1. HfN (space group Fm-3m), in the TiN lattice: PET-OMat-S (machine-learned potential) (remark: without LO-TO splitting) maximum zone-center phonon frequency (no LO-TO splitting) 658 cm^-1
2. KNaLi2Se2 (space group P4mm): PBE lowest q = 0 optical phonon frequency ν_opt (minus sign if imaginary) 75.86 cm^-1, relative permittivity ε_r (electronic contribution, averaged over directions) 4.314, directionally averaged long-wavelength refractive index 2.077, birefringence (n_e − n_o) -0.031
3. Ca2MnVO6 (space group P4/mmm): PBE heat of formation -2.52 eV per atom
4. Cr2MoO9 (space group P-3m1), in the Re2MoO9 lattice: PBEsol (remark: doubtful) calculated VBM–CBM gap 0.00 eV
5. InGa3N4 (space group P3m1): r²SCAN lattice constant a 3.267 Å, cell parameter along the c axis 10.72 Å, mass density 6.370 g/cm³, average nearest-neighbour interatomic distance 1.962 Å
6. TaVSe5 (space group I4mm), pressurized to 2 GPa: PBE V/N 35.7 Å³/atom
7. RuNiGe2 (space group P21), +3% (010) biaxial strain: SevenNet-0 (machine-learned potential) V/N 14.1 Å³/atom
8. TlGaSeTe, two-dimensional structure: PBEsol average nearest-neighbour interatomic distance 2.638 Å, distance between the outermost atomic planes 5.260 Å, lattice constant a 4.039 Å, average distance from the Tl site to its 4 nearest neighbors 2.780 Å